Simulation summary

TASK gives a Ge monovacancy in the vicinity of the Si$_{0.75}$Ge$_{0.25}$(001)/SiO$_2$ interface with Si$_{0.75}$Ge$_{0.25}$ epitaxially strained to Si (d$_{int}$ = 6.3 Å in Si$_{0.75}$Ge$_{0.25}$ (interface #1), 1NN shell: 1 Ge, 3 Si) (remark: one site in one model; a nearby site is lower; a lower state of another sort isn't counted; the same calculation in HSE06 missed its lab check) an effective correlation energy U (charge 0) of 0.39 eV.

PBEsol (partly with r2SCAN force constants) + T-matrix and Boltzmann transport predicts that a Sn substitutional on Al (Sn$_\text{Al}$) in zincblende aluminum monophosphide (defect charge +1, concentration 1e20 cm⁻³, carrier-phonon scattering not included) (remark: the same calculation in r2SCAN missed its lab check on dopants that give free carriers; the defect's scattering is probably a little low) has a lattice thermal conductivity at 300 K (with only the defect's force-constant change) of 77.4 W/(m K).

HSE06 gives a Mo substitutional on As (Mo$_\text{As}$) in monoclinic diarsenic triselenide (P2$_1$/c) (occupying 4e with 3 Se neighbours at an average 2.43 Å) (remark: a lower state may be missing) a lowest stable charge of -1 e.

r2SCAN+rVV10 gives wurtzite-structure AlN containing 16.7 at.% zinc and 16.7 at.% silicon relative to total cations (0 GPa, Al$_{32}$Zn$_8$Si$_8$N$_{48}$ quasirandom supercell, single configuration) a volume per cation site of 20.77 Å³, a c/a ratio of 1.613 and a mean internal parameter u of 0.3793.

LAK on r2SCAN geometries predicts that a Ga atom (bonded to 4 O; 3.30 Å from the defect) at an O vacancy holding two H (charge +2; as one H on metal and a hydroxyl; the missing O was bonded to 1 In, 1 Ga and 1 Zn; nearest metals Zn at 1.9 Å, Ga at 2.0 Å, In at 2.5 Å, Ga at 2.7 Å and Ga at 3.1 Å) in am-InGaZnO$_4$ (remark: such values missed their lab check; a learned potential made the glass) has a quadrupole coupling C_Q of ⁷¹Ga of 13.8 MHz.

r2SCAN+rVV10 predicts that Ru_6 cluster adsorbed on a freestanding MoS$_2$ monolayer with a top-side S vacancy concentration of 1/16 (most stable flat-lying geometry) (remark: the flat form isn't level) has a shortest Ru-Ru distance within the cluster of 2.29 Å, a shortest distance to a surface S atom of 2.20 Å, a net Bader charge on the cluster of 0.85 e, a net Hirshfeld spin moment on the cluster of 1.9 μB and an adhesion energy against the free cluster frozen in this shape (positive if bound) of 8.26 eV.

HISS predicts that N on O's site in amorphous In-Ga-Zn oxide (In:Ga:Zn = 1:3:2) (at an O site originally bonded to Ga at 1.84 Å, Zn at 1.89 Å, In at 2.16 Å) (remark: a learned potential made the glass; not checked against measurements, and a related check on crystals missed; a single hole may be bound too weakly; one site in one model; may include the glass's own relaxation) has an effective correlation energy U of 1.22 eV.

LC-ωPBE-D3(BJ)/SMD//B3LYP-D4 predicts that HF$_2$⁻-mediated Si–N bond breaking in the Si(NH$_2$)$_2$F-NH$_2$ cluster model of silicon nitride in water (3 additional explicit water molecules, 1 M etchant, associative mechanism) (remark: this method missed its lab check; ωB97M-V's Si-N barriers are far below those from measured etch rates) has a Gibbs energy barrier at 25 °C (largest rise from the reactants or any minimum reached first) of 41.6 kJ/mol and a log10 of the Eyring rate per bond in s⁻¹ (25 °C, 1 mol/L of etchant) of 5.5.

HSE06 gives a vacant Si site (Va$_\text{Si}$) in hafnon (hafnium(IV) silicate) (charge -2, spin 1, about C2 symmetry, nucleus: Hf with 8 O at 2.05 to 2.27 Å, 2.05 Å from the atom with the most spin, mean of 2 alike) (remark: this charge is never the stable one; the isotropic part lacks core polarization) a principal ¹⁷⁷Hf hyperfine value (smallest in size) of -1.52 MHz, a principal ¹⁷⁷Hf hyperfine value (middle in size) of -5.49 MHz and a principal ¹⁷⁷Hf hyperfine value (largest in size) of -5.64 MHz.

HSE06-D3(BJ)//r2SCAN+rVV10 predicts that the reaction O-H* + HfCl4 → O-HfCl3* + HCl on hydroxylated h-La$_2$O$_3$(0001) with 10.0 OH nm⁻² (surface cell area 1.20 nm²) (remark: r2SCAN+rVV10 missed its lab check on barriers; a higher saddle may lie on the way; other bonds change too; the saddle may be that of another motion; the slab has a lower form; the surface has many forms, and lower ones may exist) has a transition-state energy (relative to the separated reactants) of -2.75 eV.

DD-r2SCAN predicts that a Si self-interstitial (Si$_\text{i}$) in α-quartz silicon(IV) oxide (total magnetization (μB): 1 for q = +3, 0 for q = +2) (remark: one charge is never the lowest (negative U); an unsure charge correction; such values missed their lab check) has an emission width at 0 K (electron capture at charge +3) of 0.68 eV and an emission width at 0 K (hole capture at charge +2) of 0.69 eV.

TASK gives a Ga vacancy near the interface of Al2O3 on GaN(0001) (d = 1.6 Å from interface 2 into GaN, (000$\bar{1}$) N-face of GaN abutting Al$_2$O$_3$, NN: 4 N) (remark: one site in one model; one charge is only metastable; the defect moves or rebonds away from this site; not converged with the cell's size; the same calculation in HSE06 missed its lab check) a transition level above valence band of GaN (+4/+3) of -0.24 eV.